Computed values

orthorhombic BaPbTi2O6 (space group Pmm2), under biaxial strain of -0.8% in the (010) plane; PBEsol; longest distance from Pb to its first shell of neighbours: 2.793 Å; strain normal to the (010) plane: 0.550 %
orthorhombic Pb3Se2Te (space group Immm), ε_[010] = -1.6%, uniaxial; PBE; longest distance from Pb to its first shell of neighbours: 3.265 Å; mean transverse strain: 0.128 %
orthorhombic Pb2ZrTiO6 (space group Amm2), under biaxial strain of +2.25% in the (001) plane; PBEsol; longest distance from Pb to its first shell of neighbours: 3.053 Å; strain normal to the (001) plane: -2.626 %
cerussite (PbCO3) (space group Pnma), under biaxial strain of +1% in the (001) plane; PBE; longest distance from Pb to its first shell of neighbours: 2.832 Å; strain normal to the (001) plane: -1.065 %
orthorhombic Cs2PbCdBr6 (space group Pmm2), ε_[010] = +2.4%, uniaxial; LDA; longest distance from Pb to its first shell of neighbours: 2.983 Å; mean transverse strain: -0.499 %
Pb3CdSn2S6 (space group Cmmm), -1.5% biaxial strain in the (100) plane; r2SCAN; longest distance from Pb to its first shell of neighbours: 3.127 Å; strain normal to the (100) plane: 0.449 %
orthorhombic Pb2SnS2Se (space group Imm2), ε_[100] = -1%, uniaxial; PBEsol; longest distance from Pb to its first shell of neighbours: 3.048 Å; mean transverse strain: 0.328 %
orthorhombic PbO (space group Pmn21), under biaxial strain of +1.6% in the (010) plane; rev-vdW-DF2; longest distance from Pb to its first shell of neighbours: 2.390 Å; strain normal to the (010) plane: -1.097 %
orthorhombic SnPbGeSi (space group Pmm2), under biaxial strain of -1.5% in the (001) plane; PBEsol; longest distance from Pb to its first shell of neighbours: 2.699 Å; strain normal to the (001) plane: 1.451 %
orthorhombic Pb2Si (space group Imm2), ε_[100] = +1.5%, uniaxial; r2SCAN; longest distance from Pb to its first shell of neighbours: 2.997 Å; mean transverse strain: -0.437 %
orthorhombic Li2In3Sn2Pb (space group Pmmm), under biaxial strain of +0.75% in the (001) plane; PBE; longest distance from Pb to its first shell of neighbours: 3.350 Å; strain normal to the (001) plane: -1.132 %
triclinic BaPb2As2O8 (space group P1), under biaxial strain of +2% in the (010) plane; PBEsol; longest distance from Pb to its first shell of neighbours: 3.016 Å; strain normal to the (010) plane: -2.213 %
Pb3S2Se (space group Immm); PBEsol; longest distance from Pb to its first shell of neighbours: 3.039 Å
orthorhombic PbBr2 (space group Pnma), ε_[100] = +1%, uniaxial; rev-vdW-DF2; longest distance from Pb to its first shell of neighbours: 3.060 Å; mean transverse strain: -0.179 %
orthorhombic CaZrPd2Pb (space group Cmmm); PBEsol; longest distance from Pb to its first shell of neighbours: 3.529 Å
orthorhombic PbSi3C2Ge2 (space group Cmm2), ε_[001] = -3%, uniaxial; r2SCAN; longest distance from Pb to its first shell of neighbours: 2.663 Å; mean transverse strain: 0.846 %
CsPbClI2 (space group Pmmm), at 4 GPa; PBE; longest distance from Pb to its first shell of neighbours: 2.723 Å; change in volume: -16.53 %
monoclinic PbCdS2 (space group Cm), pressurized to 1 GPa; r²SCAN+rVV10; longest distance from Pb to its first shell of neighbours: 2.894 Å; change in volume: -2.283 %
monoclinic Na2Au2PbGe (space group Cm), under biaxial strain of +1.5% in the (001) plane; PBE; longest distance from Pb to its first shell of neighbours: 2.952 Å; strain normal to the (001) plane: -1.585 %
triclinic Mo6PbSe4S4 (space group P-1), under biaxial strain of -0.5% in the (001) plane; PBE; longest distance from Pb to its first shell of neighbours: 3.286 Å; strain normal to the (001) plane: 0.428 %
orthorhombic PtAgPb (space group Imma); LDA; longest distance from Pb to its first shell of neighbours: 3.451 Å
monoclinic Pb3ZrTi2O9 (space group Pm), under biaxial strain of +0.75% in the (001) plane; PBEsol; longest distance from Pb to its first shell of neighbours: 2.875 Å; strain normal to the (001) plane: -0.658 %
orthorhombic Pb3Zr2TiO9 (space group Amm2), under biaxial strain of -1.5% in the (100) plane; r2SCAN; longest distance from Pb to its first shell of neighbours: 2.757 Å; strain normal to the (100) plane: 1.224 %
orthorhombic CaPbSn2O6 (space group Amm2), pressurized to 8 GPa; PBE; longest distance from Pb to its first shell of neighbours: 2.694 Å; change in volume: -5.428 %